Computed values

tetragonal MgNaAs (P4/nmm), -1.5% uniaxial strain along [100], other dimensions held | DFT-LDA | energy relative to the unstrained structure: 1.364 meV/atom | uniaxial stress (tension positive): -1.342 GPa
goethite (HFeO2) (Pnma), +3% biaxial strain in the (010) plane, other dimensions held | GGA-PBE | magnetic moment: 0.00 μB per atom
TiV2NbSi8 (Pmm2), -2% biaxial strain in the (001) plane | PET-OMat-S (machine-learned potential) | average volume per atom: 13.6 A^3/atom
rhombohedral CuAl (R$\bar{3}$m), +0.5% biaxial strain in the (10-10) plane | r²SCAN (remark: doubtful) | mean Fermi velocity ⟨v$_{F}$⟩: 8.012 10⁵ m/s
SnGeSiO6 (P2) | GGA-PBE | lattice constant a: 5.397 Å | b lattice parameter: 6.036 Å | lattice constant c: 5.537 Å | density ρ: 3.297 g cm⁻³ | mean nearest-neighbour distance: 1.702 Å | interaxial angle β in the conventional cell: 118.3 degrees
Ga3AlP2As2 (Cm) | GFN1-xTB (tight binding) | average volume per atom: 22.7 A^3/atom
monoclinic W$_{3}$MoTe$_{8}$ (Pm), -2.4% uniaxial strain along [100] | optB88-vdW | calculated energy band gap: 0.00 eV
tetragonal InTlMg$_{2}$H$_{6}$ (P4/mmm) | HSE06@PBE | calculated energy band gap: 0.61 eV